Simulation summary

Task: estimate the DFT (PBEsol) result for FeCo2Sb (I4/mmm) (-1% biaxial strain in the (001) plane).
Answer: out-of-plane strain normal to (001) 1.310 %

Task: estimate the r2SCAN meta-GGA result for rhombohedral K$_4$ZnSb$_2$ (R$\bar{3}$m) (-1% isotropic strain within the (10$\bar{1}$0) plane).
Answer: strain energy E$_s$ 0.874 meV atom⁻¹ and mean in-plane stress (negative in compression) -0.333 GPa

Task: estimate the AK13 result for monoclinic Sn$_4$Si$_3$Ge$_3$ (Cm).
Answer: calculated E$_{gap}$ 0.6 eV

Task: estimate the HSE06 hybrid DFT result for monoclinic Sr$_2$IrCd (Cm).
Answer: calculated E$_{gap}$ 0.0 eV

Task: estimate the GW (G0W0@r2SCAN) result for GaB2P3 (P3m1).
Answer: calculated E$_{gap}$ 0.9 eV

Q: What does r2SCAN meta-GGA give for orthorhombic V$_3$PtN (Pmmm)?
A: The lattice constant a is 2.766 Å, the unit-cell edge length b is 3.934 Å, the c lattice constant is 5.478 Å, the ρ$_{calc}$ is 10.08 g cm⁻³ and the mean NN distance is 2.111 Å.

Q: What does SevenNet-0 (machine-learned potential) give for HfZrPd3Ag (Imm2)?
A: The transverse elastic wave velocity in the polycrystal is 1.517 km s⁻¹ and the θ$_D$ from the mean sound velocity is 196.4 K.

Q: What does DD-PBE0 give for orthorhombic MgCd$_3$S$_3$Te (Pmn2$_1$) (cell parameters taken from MgHg$_3$S$_3$Te)?
A: The calculated lowest direct bandgap is 2.530 eV.